Simulation summary

C5GeSi6 (#5) | DFT-PBEsol | formation energy referenced to the Imm2 phases of SiGe and SiC: 58.27 meV per atom